formula & system & method & remark & result \\
\hline
AlN(10-10) (initially clean) + 6.5 HCl(ads) per nm² & 0.93 nm² cell & r²SCAN+rVV10 & - & Bader charge state (average net charge) of newly added H attached to 1 N 0.42 e; average H-N distance for added H with 1 bonded N neighbors 1.028 Å \\
initially bare rutile TiO2(110), after replacing 3.5 O per nm² by 2 Br each & 1.15 nm² cell & r²SCAN+rVV10 & sensitive to the slab's thickness & Bader charge state (average net charge) of newly added Br attached to 2 Ti -0.49 e; average Br-Ti distance for added Br with 2 bonded Ti neighbors 2.562 Å \\
Br/Si(100), coverage 3.4 Br nm⁻², adsorbed on the clean p(2×2) buckled-dimer reconstruction & 1.18 nm² cell & r²SCAN+rVV10 & - & Bader charge state (average net charge) of newly added Br attached to 1 Si -0.69 e; average Br-Si distance for added Br with 1 bonded Si neighbors 2.233 Å \\
GaN(10-10) (initially clean) + 9.1 HCl(ads) per nm² & 0.99 nm² cell & r²SCAN+rVV10 & a rebuilt layer, which a real surface needn't reach & Bader charge state (average net charge) of newly added H attached to 1 N 0.43 e; average H-N distance for added H with 1 bonded N neighbors 1.032 Å \\